First-principles data

Compound; Symmetry; Method; ΔH_mix relative to MgZn4S3Se2 (I-4m2) and MgHg4S3Se2 (I-4m2) [meV per atom]
ordered Mg0.2Zn0.1Hg0.7S0.6Se0.4; C2, No. 5; HSE06 hybrid DFT; 0.465